{"formula": "Cs2CaCu2S4", "sg": "C2/m, No. 12", "xc": "PET-OMAD-S (machine-learned potential)", "V/N [Å3/atom]": 24.3}
{"formula": "Co2WAl3", "sg": "P-4m2", "xc": "r2SCAN meta-GGA", "V/N [Å3/atom]": 15.0}